compound	system	functional	remark	result
amorphous phase of In-Ga-Zn-O with 3:1:1 cation stoichiometry	O atom (bonded to 1 In, 2 Ga and 1 Zn at 1.90 to 2.31 Å), quenched structure 6, no defects	HSE06 on r2SCAN geometries	such values missed their lab check; a learned potential made the glass	¹⁷O quadrupole coupling C_Q (eQV_zz/h) 3.54 MHz
amorphous phase of In-Ga-Zn-O with 1:1:4 cation stoichiometry	O atom (bonded to 1 In, 1 Ga and 1 Zn; 2.75 Å from the defect) at interstitial H (charge -1; as H on metal; nearest metals Zn at 1.6 Å, Zn at 1.8 Å, Zn at 2.7 Å, Zn at 3.0 Å and Ga at 3.1 Å)	r²SCAN	such values missed their lab check; a learned potential made the glass; usually not the lowest form at this charge	¹⁷O quadrupole coupling C_Q (eQV_zz/h) 4.26 MHz; quadrupolar asymmetry parameter η_Q 0.58
amorphous Ga2O3	O atom (bonded to 3 Ga; 3.69 Å from the defect) at interstitial H (charge -1; as a hydroxyl; nearest metals Ga at 2.5 Å, Ga at 2.5 Å, Ga at 2.7 Å, Ga at 2.9 Å and Ga at 3.1 Å)	HSE06 on r2SCAN geometries	such values missed their lab check; a learned potential made the glass; metals trap two of the electrons	¹⁷O quadrupole coupling C_Q (eQV_zz/h) 5.86 MHz
amorphous phase of In-Ga-Zn-O with 1:3:6 cation stoichiometry	O atom (bonded to 2 Ga and 1 Zn; 3.27 Å from the defect) at interstitial H (charge +1; as a hydroxyl; nearest metals Zn at 2.4 Å, Zn at 2.4 Å, Zn at 2.6 Å, Ga at 2.8 Å and Zn at 2.8 Å)	LAK on r2SCAN geometries	such values missed their lab check; a learned potential made the glass; includes a lasting rearrangement of the glass	¹⁷O quadrupole coupling C_Q (eQV_zz/h) 4.41 MHz
amorphous phase of In-Ga-Zn-O with 2:1:3 cation stoichiometry	O atom (bonded to 1 In and 3 Zn; 3.27 Å from the defect) at an O vacancy holding one H (charge -1; as H on metal; the missing O was bonded to 1 In and 3 Zn; nearest metals In at 1.6 Å, Zn at 2.0 Å, Zn at 2.0 Å, Zn at 2.2 Å and Zn at 3.1 Å)	HSE06 on r2SCAN geometries	such values missed their lab check; a learned potential made the glass; it may ionize in a larger cell; metals trap two of the electrons, and in HSE06 such forms are almost never as stable as charge +1	¹⁷O quadrupole coupling C_Q (eQV_zz/h) 3.12 MHz
amorphous In-Ga-Zn oxide (In:Ga:Zn = 4:1:1)	O atom (bonded to 3 In and 1 Zn at 1.99 to 2.34 Å), defect-free, quenched sample 6	HSE06 on r2SCAN geometries	such values missed their lab check; a learned potential made the glass	¹⁷O quadrupole coupling C_Q (eQV_zz/h) 2.64 MHz
amorphous phase of In-Ga-Zn-O with 1:2:1 cation stoichiometry	O atom (bonded to 2 In and 1 Zn; 2.94 Å from the defect) at an O vacancy holding two H (charge 0; as two H on metals; the missing O was bonded to 2 In, 1 Ga and 1 Zn; nearest metals Zn at 2.1 Å, In at 2.2 Å, Ga at 2.3 Å, In at 2.4 Å and In at 3.3 Å)	LAK on r2SCAN geometries	such values missed their lab check; a learned potential made the glass	¹⁷O quadrupole coupling C_Q (eQV_zz/h) 4.31 MHz
amorphous Ga-Zn oxide (Ga:Zn = 1:5)	O atom (neighbours Zn at 1.97 Å (which has 4 O), Zn at 1.97 Å (5 O), Zn at 1.98 Å (4 O), Zn at 2.05 Å (5 O); 2.53 Å from the defect) at interstitial H (charge -1; as H on metal; nearest metals Zn at 1.6 Å, Zn at 1.7 Å, Zn at 2.7 Å, Zn at 2.9 Å and Zn at 3.0 Å)	LAK on r2SCAN geometries	such values missed their lab check; a learned potential made the glass; usually not the lowest form at this charge; includes a lasting rearrangement of the glass	¹⁷O quadrupole coupling C_Q (eQV_zz/h) 2.85 MHz; quadrupolar asymmetry parameter η_Q 0.57
amorphous phase of In-Ga-Zn-O with 5:1:6 cation stoichiometry	O atom (bonded to 1 In, 1 Ga and 1 Zn; to 2 In, 1 Ga and 1 Zn without the defect; 1.80 Å from the defect) at interstitial H (charge -1; as a hydroxyl; nearest metals Ga at 2.4 Å, In at 2.5 Å, Ga at 2.5 Å, Zn at 2.6 Å and Zn at 2.6 Å)	LAK on r2SCAN geometries	such values missed their lab check; a learned potential made the glass; it may ionize in a larger cell; metals trap two of the electrons, and in HSE06 such forms are almost never as stable as charge +1; includes a lasting rearrangement of the glass	¹⁷O quadrupole coupling C_Q (eQV_zz/h) 3.19 MHz
amorphous In-Zn oxide (In:Zn = 2:1)	O atom (bonded to 1 In and 2 Zn; 3.68 Å from the defect) at interstitial H (charge -1; as a hydroxyl; nearest metals In at 2.4 Å, In at 2.5 Å, In at 2.6 Å, Zn at 2.6 Å and In at 2.9 Å)	r²SCAN	such values missed their lab check; a learned potential made the glass; the structure isn't a minimum in HSE06; it may ionize in a larger cell; metals trap two of the electrons, and in HSE06 such forms are almost never as stable as charge +1; includes a lasting rearrangement of the glass	¹⁷O quadrupole coupling C_Q (eQV_zz/h) 5.67 MHz; quadrupolar asymmetry parameter η_Q 0.37
amorphous In-Ga oxide (In:Ga = 3:1)	O atom (bonded to 2 In and 1 Ga; 3.37 Å from the defect) at interstitial H (charge -1; as H on metal; nearest metals In at 1.8 Å, In at 2.0 Å, Ga at 2.9 Å, In at 3.1 Å and In at 3.3 Å)	HSE06 on r2SCAN geometries	such values missed their lab check; a learned potential made the glass; usually not the lowest form at this charge	¹⁷O quadrupole coupling C_Q (eQV_zz/h) 6.02 MHz
amorphous phase of In-Ga-Zn-O with 2:3:1 cation stoichiometry	O atom (bonded to 3 In and 1 Ga; 2.87 Å from the defect) at an O vacancy (charge +2; the missing O was bonded to 1 In and 2 Ga; nearest metals Ga at 2.4 Å, In at 2.5 Å, Ga at 3.4 Å, In at 3.4 Å and Ga at 3.4 Å)	LAK on r2SCAN geometries	such values missed their lab check; a learned potential made the glass; includes a lasting rearrangement of the glass	¹⁷O quadrupole coupling C_Q (eQV_zz/h) 3.27 MHz